* CuSeO3 [P-1]: r²SCAN+D3(BJ) (remark: not the ground state) lowest zone-center optical phonon frequency (negative if imaginary) 89.59 1/cm